Simulation summary

| Compound | System | Functional | Remark | Result |
|---|---|---|---|---|
| bare W(110) | reaction Mo(cht)(CO)3 → Mo(cht)(CO)2* + CO* (Mo(cht)(CO)3 = tricarbonyl(cycloheptatriene)molybdenum) at a full inhibitor layer of ethanol (bound by EtOH → C2H5O* + ½ H2; 6.7 per nm²), less one molecule per cell,, 1.48 nm² cell, gas at 10 Pa | transition-state theory on optB88-vdW//r²SCAN+rVV10 | not checked against measurements; a higher saddle may lie on the way; a spectator ligand has slipped on or left its metal; from a constrained structure, not a true saddle; the reference layer relaxed to a lower form; with estimated vibrations | log10 of the net rate per site in s⁻¹ at 150 °C, ignoring competing reactions -26.0; log10 of the net rate per site in s⁻¹ at 250 °C, ignoring competing reactions -21.9; log10 of the net rate per site in s⁻¹ at 350 °C, ignoring competing reactions -19.0 |
| amorphous HfO2 with 6.7 OH per nm², carrying the product of O-H* + MoO2Br2 → O-MoO2Br* + HBr | reaction MoO2Br* + H2 → MoHO2* + HBr, 1.19 nm² slab cell, gas phase at 10 Pa | transition-state theory on ωB97M-V//r²SCAN+rVV10 | not checked against measurements; one patch of a glass that a learned potential made | log10 of the net rate per site in s⁻¹ at 150 °C, ignoring competing reactions -13.8; log10 of the net rate per site in s⁻¹ at 250 °C, ignoring competing reactions -10.7; log10 of the net rate per site in s⁻¹ at 350 °C, ignoring competing reactions -8.7; log10 of the net rate per site in s⁻¹ at 450 °C, ignoring competing reactions -7.2 |
| bare copper(111) | reaction AlEt3 → C6H14Al* + H* (by C-H scission; AlEt3 = triethylaluminium) at a full inhibitor layer of aniline (bound by aniline → C6H6N* + ½ H2; 5.4 per nm²), less one molecule per cell,, 1.48 nm² slab cell, gas phase at 10 Pa | transition-state theory on rev-vdW-DF2//r²SCAN+rVV10 | not checked against measurements; assumes that the H is carried off; with estimated vibrations | log10 of the net rate per site in s⁻¹ at 150 °C, ignoring competing reactions -7.6; log10 of the net rate per site in s⁻¹ at 250 °C, ignoring competing reactions -6.3; log10 of the net rate per site in s⁻¹ at 350 °C, ignoring competing reactions -5.5 |
| clean (100)-oriented TiN surface | reaction Ru(tmm)(CO)3 → Ru(tmm)(CO)2* + CO* (Ru(tmm)(CO)3 = tricarbonyl(trimethylenemethane)ruthenium) at a full inhibitor layer of p-toluidine (bound by toluidine → C7H8N* + ½ H2; 5.6 per nm²), less one molecule per cell,, 1.78 nm² slab cell, gas phase at 10 Pa | transition-state theory on rev-vdW-DF2//r²SCAN+rVV10 | not checked against measurements; from a constrained structure, not a true saddle; its electronic state is in doubt; the final products' energy is unknown; with estimated vibrations | log10 of the net rate per site in s⁻¹ at 150 °C, ignoring competing reactions -58.2; log10 of the net rate per site in s⁻¹ at 250 °C, ignoring competing reactions -47.5; log10 of the net rate per site in s⁻¹ at 350 °C, ignoring competing reactions -40.3 |
| Ru(0001), with a quarter layer of O in hcp hollows (2×2) | reaction Ru(EtCp)2 → C14H17Ru* + H* (by C-H scission, with the H going to the surface's O; Ru(EtCp)2 = bis(ethylcyclopentadienyl)ruthenium) at a full inhibitor layer of butanethiol (bound by BuSH → C4H9S* + ½ H2; 5.7 per nm²), less one molecule per cell,, 1.76 nm² cell, gas at 10 Pa | transition-state theory on rev-vdW-DF2//r²SCAN+rVV10 | not checked against measurements; from a constrained structure, not a true saddle; the final products' energy is unknown; the inhibitors move aside, over an unknown barrier; the reference layer relaxed to a lower form; with estimated vibrations | log10 of the net rate per site in s⁻¹ at 150 °C, ignoring competing reactions -38.8; log10 of the net rate per site in s⁻¹ at 250 °C, ignoring competing reactions -31.6; log10 of the net rate per site in s⁻¹ at 350 °C, ignoring competing reactions -26.6 |
| amorphous SiO2 with 4.1 OH per nm² | reaction O-[C5H10F3Si]* + MoO2Cl2 → O-MoOCl2(O[C5H10F3Si])* at a full inhibitor layer of (dimethylamino)dimethyl(3,3,3-trifluoropropyl)silane (bound by SiMe2(C2H4CF3)(NMe2) + H* → SiC5H10F3* + C2H7N; 2.1 per nm²), 1.45 nm² cell, gas at 10 Pa | transition-state theory on r²SCAN+rVV10 | not checked against measurements; an unconfirmed saddle; one patch of a glass that a learned potential made; the product can fall back, so it assumes a further step that takes 1 s; the slab has a lower form; with estimated vibrations | log10 of the net rate per site in s⁻¹ at 250 °C, ignoring competing reactions -14.1; log10 of the net rate per site in s⁻¹ at 400 °C, ignoring competing reactions -11.7; log10 of the net rate per site in s⁻¹ at 550 °C, ignoring competing reactions -12.0 |
| F-terminated amorphous Al2O3 (7.2 F nm⁻²) | reaction HfCl4 → HfCl3* + Cl* at a full inhibitor layer of (dimethylamino)trimethylsilane (bound by SiMe3(NMe2) → SiMe3(NMe2)*; 0.9 per nm²), 1.11 nm² slab cell, gas phase at 10 Pa | transition-state theory on ωB97M-V//r²SCAN+rVV10 | not checked against measurements; from a constrained structure, not a true saddle; one patch of a glass that a learned potential made; the product can fall back, so it assumes a further step that takes 1 s; the slab has a lower form; with estimated vibrations | log10 of the net rate per site in s⁻¹ at 150 °C, ignoring competing reactions -0.9; log10 of the net rate per site in s⁻¹ at 250 °C, ignoring competing reactions -0.9; log10 of the net rate per site in s⁻¹ at 350 °C, ignoring competing reactions -2.4 |